Simulation summary

- KNiSb (P6_3/mmc): r2SCAN+rVV10 volume 27.6 Å³ per atom
- Na6BeO4 (P63mc): DFT-r2SCAN density 2.75 g/cm³, energy above competing phases 26 meV/atom, cohesive energy 3.63 eV/atom
- Zr2N2Se (P6_3/mmc): DFT-r2SCAN formation energy -1.90 eV per atom
- Eu2IBrF2 (P4mm): r2SCAN+rVV10 calculated band gap 1.20 eV
- VOF (vanadium(III) oxyfluoride) (Pca2_1): r2SCAN+rVV10 density 4.48 g/cm³, energy above competing phases 22 meV/atom, cohesive energy 5.87 eV/atom [expt.: VOF (rutile, P42/mnm): density 4.41 g/cm³ (X-ray density, X-ray cell)]
- BaI2 (barium diiodide) (P-3m1): rev-vdW-DF2 density 4.26 g/cm³ [expt.: BaI2 (Pnma): density 5.15 g/cm³ (printed as specific gravity)]
- Zr5Sn2Si (I4/mcm): DFT-r2SCAN density 7.06 g/cm³, energy above competing phases -6 meV/atom, cohesive energy 5.68 eV/atom, states at Fermi level 0.63 per eV per atom
- Sc2Al (P6_3/mmc): DFT-r2SCAN density 3.04 g/cm³, energy above competing phases -20 meV/atom, cohesive energy 4.26 eV/atom, states at Fermi level 0.90 per eV per atom